Task: estimate the HSE06 result for Fe3Pt2PdNi6 (space group Pmm2).
Answer: N(E) within ~0.4 eV of EF 0.301 states/eV per atom, spin polarization P close to the Fermi level -34.80 % and maximum atom-resolved spin moment 3.639 μ_B

Task: estimate the r2SCAN result for In2O3 (space group C2/m).
Answer: average electron effective mass 0.16 m_0
As measured, In2O3 (cubic, Ia-3) has an electron mass of 0.3 m_e.

Q: What does r²SCAN+D3(BJ)-ATM give for C12H4Cl4S4 (space group P21/c) (at 1 GPa)?
A: The mh* (harmonic average over directions) is 4.834 m_0.

Q: What does PBEsol+DMFT give for Mn3FeCo2Ni6 (space group Pmm2) (+2% biaxial strain in the (001) plane)?
A: The max. long-lived d moment (PM state) is 3.256 μ_B and the largest instantaneous d-shell magnetic moment is 3.487 μ_B.

Q: What does HSE06 give for CaAuGa6 (space group P4/mmm) (at 5 GPa)?
A: The N(E) within ~0.2 eV of EF is 0.194 states/eV per atom.

Q: What does r2SCAN give for W2Au (space group C2/m)?
A: The mass density is 19.03 g cm⁻³, the mean nearest-neighbor separation is 2.688 Å, the cell length a is 10.29 Å, the lattice parameter b is 3.312 Å, the unit cell dimension c is 6.047 Å and the cell angle beta (conventional cell) is 106.9 degrees.

Task: estimate the HSE06 result for Ta2WVSe8 (space group P3m1).
Answer: theoretical band gap 0.00 eV

Task: estimate the TASK result for Ge2Ga2S5 (space group P-3m1) (-3.6% biaxial strain in the (0001) plane, other dimensions held).
Answer: N(E) within ~0.2 eV of EF 0.116 states/eV per atom

Q: What does PET-MAD-S 1.6 (machine-learned potential) give for ScGaN2 (space group P3m1) (at 6 GPa)?
A: The V/N is 12.4 Å³ per atom.

Q: What does evGW0@PBEsol give for HfSn2O6 (space group P-31m)?
A: The theoretical Eg^dir is 4.783 eV.

Task: estimate the PBEsol result for SrSnS3 (space group Cmcm) (remark: doubtful: the gap is so narrow that the bands may be inverted).
Answer: average electron effective mass 0.11 m_0

Task: estimate the optB88-vdW result for FeIr2Zn (space group P4/mmm) (+3% biaxial strain in the (001) plane).
Answer: N(E) within ~0.4 eV of EF 0.830 states/eV per atom and maximum atom-resolved spin moment 2.575 μ_B

Task: estimate the LDA result for FeCu7 (space group I4/mmm) (on the lattice of FePd7).
Answer: magnetization M 0.39 μB/atom

Task: estimate the optPBE-vdW result for CrBrI2 (space group Ama2) (remark: not the ground state).
Answer: maximum atom-resolved spin moment 2.991 μ_B

Task: estimate the HSE06 result for PbHg3Te4 (space group I-42m).
Answer: formation energy from the elements -0.24 eV atom⁻¹

Q: What does PBEsol give for CrPt5 (space group Pm) (on the lattice of CrAu5)?
A: The N(E) within ~0.4 eV of EF is 1.395 states/eV per atom and the maximum atom-resolved spin moment is 2.886 μ_B.

Task: estimate the r2SCAN result for Mg2LuBiO6 (space group R3).
Answer: bulk modulus B 141 GPa

Task: estimate the PBE0 result for MgBeZn2Se4 (space group C2) (remark: doubtful: it includes the strain energy of another functional's geometry).
Answer: energy difference ΔE with respect to the I-42m ordered configuration 8.399 meV per atom

Q: What does r²SCAN+D3(BJ) give for dithallium oxide (space group R-3m) (-0.75% uniaxial strain along [11-20])?
A: The theoretical Eg^dir is 0.951 eV.

Task: estimate the rSCAN result for V3Si4Ge2 (space group C2) (remark: doubtful: it includes the strain energy of another functional's geometry).
Answer: formation energy from the elements -0.32 eV atom⁻¹

Q: What does PET-MAD-S 1.6 (machine-learned potential) give for TiWPt2Al4 (space group Pmm2)?
A: The G_VRH is 75.09 GPa, the Young's modulus (Voigt–Reuss–Hill average) is 195.1 GPa, the Poisson's ratio (Hill) is 0.299, the longitudinal sound velocity vl (polycrystalline) is 5.124 km/s, the isotropic aggregate VS is 2.744 km/s and the Debye temperature (elastic) is 368.4 K.

Q: What does PBEsol give for MnCoLi2 (space group P4/mmm) (remark: doubtful)?
A: The Li-site bond length averaged over the 12 nearest neighbours is 2.609 Å.

Task: estimate the PBEsol+SOC result for CoIrAl2Cu2 (space group C2/m) (remark: doubtful: the cells may differ in a second way, such as a distortion that only some of them made, so their differences needn't come from the stated change).
Answer: N(E) within ~0.2 eV of EF 0.561 states/eV per atom

Task: estimate the PBEsol result for cuprous phosphate (space group P-43m).
Answer: formation energy from the elements -1.10 eV atom⁻¹